DFT results

Crystal & Space group & System & Functional & Remark & ¹⁷⁷Hf isotropic hyperfine parameter a_iso [MHz] & b(¹⁷⁷Hf) in A∥ = a + 2b [MHz] \\
\hline
monoclinic HfO2 & P21/c & interstitial Ta, charge -2, spin 1/2, about C1 symmetry, nucleus: Hf with 7 O at 2.03 to 2.28 Å, 4.32 Å from the atom with the most spin & DD-PBE0 on HSE06 geometries & hardly checked against measurements for such a metal; this charge is never the stable one; the orbital term is left out, and may be large; the isotropic part lacks core polarization & 14.3 & 0.45 \\